(11-20)-oriented rhombohedral SrCu₃ surface (R-3m), 8.3 Å thick; rev-vdW-DF2; electron work function 3.61 eV
PbI2, Ag substituting for Pb in a sheet, 1 in 12; DFT (r2SCAN); electron work function 6.43 eV
(010)-oriented orthorhombic IrPdGe₂ surface (Pmn2₁), 11.1 Å thick; DFT-PBEsol; electron work function 4.71 eV
(11-20)-oriented rhombohedral Eu₂PBr surface (R-3m), 8.4 Å thick; DFT (r2SCAN) (remark: doubtful); electron work function 2.53 eV
La2Ni2Ga (Cmmm), (100) surface, 7.9 Å film; hybrid DFT (HSE06); electron work function 2.81 eV
(100)-oriented tetragonal Ti₂NbGe₂ surface (P4/mbm), 10.2 Å thick; DFT (LDA); electron work function 4.38 eV
Co4PtNi8 (C2/m), (001) surface, 10.2 Å film; DFT-PBEsol; electron work function 4.26 eV
(001)-oriented orthorhombic V₂TiO₅ surface (Cmcm), 14.6 Å thick; DFT-PBEsol; electron work function 3.83 eV